rev-vdW-DF2 predicts that chd adsorbed on Co(0001) (chd: 1,3-cyclohexadiene) has a shortest bond from adsorbate C to surface Co of 2.00 Å, a shortest bond from adsorbate H to surface Co of 1.83 Å, a longest C-C bond length within the adsorbate of 1.53 Å and a C-H bond length within the adsorbate of 1.14 Å. rev-vdW-DF2 predicts that CH2NH2 adsorbed on the Al/Co-terminated CoAl(110) surface has a shortest bond from adsorbate C to surface Co of 2.03 Å, a shortest bond from adsorbate C to surface Al of 2.45 Å, a shortest bond from adsorbate H to surface Co of 1.72 Å, a shortest bond from adsorbate N to surface Al of 2.02 Å, a longest C-H bond length within the adsorbate of 1.18 Å and a C-N bond length within the adsorbate of 1.51 Å.